Simulation summary

Calculations on Co₂PtNi₃ (Amm2) with EAM (force field) yield a shear modulus (Hill average) of 65.29 GPa, a Young's modulus (Hill average) of 175.7 GPa, a Poisson's ratio (Hill average) of 0.346, a longitudinal speed of sound in a polycrystal of 4.827 km/s, a transverse speed of sound in a polycrystal of 2.343 km/s and an elastic Debye temperature of 348.5 K.
With PET-OMAD-S (machine-learned potential), we obtain for AlB2-type CaSi2 (P6/mmm) an elastic constant C11 of 96.75 GPa, an elastic constant C12 of 98.92 GPa, an elastic constant C13 of 21.78 GPa, an elastic constant C33 of 97.03 GPa and an elastic constant C44 of 37.56 GPa.